At the HSE06 hybrid DFT level, Sr4SeS3 (Pm-3m) (remark: doubtful: it includes the strain energy of another functional's geometry) shows a mixing energy relative to SrS and SrSe in the Fm-3m structure of 11.14 meV/atom.